[r2SCAN+rVV10+SOC] LaAg8Zn4 (I4/mmm), magnesium replacing silver (MgAg) (12-fold site), 12.5% Mg doping: density of states within about 0.4 eV of the Fermi energy = 0.379 states/eV per atom
[PBEsol] Ba4Zn3Ge (Pmm2), aluminum replacing germanium (AlGe), 1 of 4 replaced: density of states within about 0.4 eV of the Fermi energy = 0.839 states/eV per atom
[r2SCAN+rVV10] 1T-TiTe2 (P-3m1), gold replacing titanium (AuTi), 1 of 9 replaced: density of states within about 0.4 eV of the Fermi energy = 0.482 states/eV per atom
[r2SCAN] MgCo6Zn6 (Immm), neutral cobalt-on-zinc antisite (CoZn) (site 2 of 3), 26-atom supercell: density of states within about 0.4 eV of the Fermi energy = 0.552 states/eV per atom, spin polarization near the Fermi level = -39.10 %, net μ_spin per cell = 20.72 μ_B, maximum local spin moment = 2.017 μ_B
[vdW-DF-C09] Ta2MoN3 (P-6m2), As substituting for N (next to 6 Ta), 1 in 12: density of states within about 0.4 eV of the Fermi energy = 0.335 states/eV per atom
[N12] Cu2In3 (P-3m1), cadmium replacing indium (CdIn) (11-fold site), 1 of 18 replaced: density of states within about 0.4 eV of the Fermi energy = 0.341 states/eV per atom
[SOGGA] Mg4YAu5 (P4/mmm), cadmium replacing magnesium (CdMg) (next to 8 Au and 6 Mg), 1 of 16 replaced: density of states within about 0.4 eV of the Fermi energy = 0.386 states/eV per atom
[HISS] Nb2Cr3Si (P63/mmc), Ge substituting for Si, 1 in 6: density of states within about 0.4 eV of the Fermi energy = 0.278 states/eV per atom
[r2SCAN+SOC] WMo4N5 (P-6m2), neutral N vacancy (site 2 of 3), 40-atom cell (remark: doubtful: the cell isn't fully relaxed): density of states within about 0.4 eV of the Fermi energy = 0.498 states/eV per atom
[optB86b-vdW+U] IrCuO4 (I41md): density of states within about 0.4 eV of the Fermi energy = 0.533 states/eV per atom
[HSEsol] Ti3W5 (C2/m): density of states within about 0.4 eV of the Fermi energy = 0.709 states/eV per atom
[vdW-DF3-opt2] trigonal BaSi2 (P-3m1), Na substituting for Ba, 16.7% Na: density of states within about 0.4 eV of the Fermi energy = 0.290 states/eV per atom
[r2SCAN+D3(BJ)] ordered HfS1.25Se0.5Te0.25 (Cm) (remark: doubtful: the average over energy may be far from the value at the Fermi level itself, and can even change the other way): density of states within about 0.4 eV of the Fermi energy = 0.108 states/eV per atom
[rMS-RPBEl] Sc5SiS5 (C2/m), hafnium replacing scandium (HfSc) (site 1 of 3), 1 of 20 replaced: density of states within about 0.4 eV of the Fermi energy = 0.231 states/eV per atom
[WC] V3WMn4 (Pmmm): density of states within about 0.4 eV of the Fermi energy = 0.798 states/eV per atom
[BEEF-vdW] La2RuNi3Si4 (P-4m2): density of states within about 0.4 eV of the Fermi energy = 0.521 states/eV per atom